First-principles data

With r²SCAN, we obtain for the (10-10) surface of Hf2CN (P-3m1) (5.5 Å film) (remark: doubtful: it includes the strain energy of another functional's geometry) a surface energy of 2.62 J/m2. Calculations on a (010)-oriented slab of Hg2ZnTe3 (≈13-Å-thick layer, film plane {110} in the underlying cubic frame) with GGA-PBEsol yield a calculated smallest direct gap of 0.724 eV. Calculations on monoclinic Nb2As3P (Cm) with GGA-PBEsol yield a lowest optical phonon at the zone centre (negative if imaginary) of 132.2 cm⁻¹. Calculations on the (100) face of tetragonal CoNiAl2 (I4/mmm) (4.1 Å thin film) with EAM (force field) yield a surface energy of 2.51 J/m2.